First-principles data

Calculations on 1T-Nb2CS2 (cell and coordinates from the r²SCAN meta-GGA) with DFT (PBEsol) (remark: without dispersion, so weakly bound layers or chains may lie too far apart) yield a mean Fermi velocity of 5.70 ×10⁵ m/s.
With LAK, we obtain for trigonal Pt2Al3 in P-3m1, No. 164 (cell and coordinates from the r²SCAN meta-GGA) a mean Fermi velocity of 10.9 ×10⁵ m/s.
Calculations on LuRu2Si2 in I4/mmm (r2SCAN structure) with hybrid DFT (HSE06) yield a mean Fermi velocity of 6.69 ×10⁵ m/s.
Calculations on orthorhombic Pd3Pb2As in Cmc2_1, No. 36 (crystal structure from r²SCAN, lattice constants ordered c < b < a) with LAK yield a mean Fermi velocity of 6.24 ×10⁵ m/s.
Calculations on cubic Pt3Bi2S2 in I2_13, No. 199 (cell and coordinates from the r²SCAN meta-GGA) with DFT (r2SCAN) yield a mean Fermi velocity of 6.67 ×10⁵ m/s.
Calculations on tetragonal Ta3Ru5B2 in P4/mbm, No. 127 (cell and coordinates from the r²SCAN meta-GGA) with DFT (r2SCAN) yield a mean Fermi velocity of 5.75 ×10⁵ m/s.
Calculations on tetragonal Ta3Ga2 in P4/mbm, No. 127 (cell and coordinates from the r²SCAN meta-GGA) with r2SCAN + SOC yield a mean Fermi velocity of 5.46 ×10⁵ m/s.
With hybrid DFT (HSE06), we obtain for orthorhombic YNiGa4 in Cmcm, No. 63 (structure optimized with r2SCAN, axes chosen so that b > c > a) a mean Fermi velocity of 8.58 ×10⁵ m/s.
Calculations on TaCoB2 in Pnma (r2SCAN structure, axes b < a < c) with DFT (PBEsol) yield a mean Fermi velocity of 2.26 ×10⁵ m/s.
Calculations on TiP-type HfP in P63/mmc (r2SCAN structure) with LAK yield a mean Fermi velocity of 5.93 ×10⁵ m/s.
With hybrid DFT (HSE06), we obtain for Ti2Ni-type Hf2Rh (cell and coordinates from the r²SCAN meta-GGA) a mean Fermi velocity of 2.89 ×10⁵ m/s.
With DFT (PBEsol), we obtain for cubic LiNi2Sn in Fm-3m, No. 225 (cell and coordinates from the r²SCAN meta-GGA) (remark: the lattice has imaginary phonons at 295 K in one or more functionals) a mean Fermi velocity of 6.14 ×10⁵ m/s.
With DFT (PBEsol), we obtain for CaAuBi in F-43m (r2SCAN structure) (remark: without dispersion, so weakly bound layers or chains may lie too far apart) a mean Fermi velocity of 6.65 ×10⁵ m/s.
With r2SCAN + SOC, we obtain for Pd2Al in Pnma (r2SCAN structure, axes b < a < c) a mean Fermi velocity of 6.50 ×10⁵ m/s.
Calculations on L10 TiGa (cell and coordinates from the r²SCAN meta-GGA) with hybrid DFT (HSE06) yield a mean Fermi velocity of 6.41 ×10⁵ m/s.
Calculations on Y2Mo3Si4 in P21/c (r2SCAN structure, axes c < a < b) with r2SCAN + SOC yield a mean Fermi velocity of 2.39 ×10⁵ m/s.
With r2SCAN + SOC, we obtain for KHg2-type SrAl2 (structure optimized with r2SCAN, axes chosen so that b > c > a) a mean Fermi velocity of 6.43 ×10⁵ m/s.
With DFT (PBEsol), we obtain for CaSn in Cmcm (r2SCAN structure, axes c < a < b) a mean Fermi velocity of 4.99 ×10⁵ m/s.
With hybrid DFT (HSE06), we obtain for Hf2Cd in I4/mmm (r2SCAN structure) a mean Fermi velocity of 5.25 ×10⁵ m/s.
With LAK, we obtain for 1H-CaAlSi in P-6m2, No. 187 (cell and coordinates from the r²SCAN meta-GGA) a mean Fermi velocity of 7.37 ×10⁵ m/s.
Calculations on rhombohedral ZrCl in R-3m, No. 166 (cell and coordinates from the r²SCAN meta-GGA) with DFT (PBEsol) (remark: without dispersion, so weakly bound layers or chains may lie too far apart; the lattice has imaginary phonons at 295 K in one or more functionals) yield a mean Fermi velocity of 2.25 ×10⁵ m/s.
With r2SCAN + SOC, we obtain for rhombohedral Ca3Au4 in R-3, No. 148 (cell and coordinates from the r²SCAN meta-GGA) a mean Fermi velocity of 4.92 ×10⁵ m/s.
With DFT (PBEsol), we obtain for hexagonal Zr5InPb3 in P6_3/mcm, No. 193 (cell and coordinates from the r²SCAN meta-GGA) a mean Fermi velocity of 3.14 ×10⁵ m/s.
With r2SCAN + SOC, we obtain for orthorhombic RhBi3 in Pnma, No. 62 (structure optimized with r2SCAN, axes chosen so that c > a > b) (remark: without dispersion, so weakly bound layers or chains may lie too far apart) a mean Fermi velocity of 3.88 ×10⁵ m/s.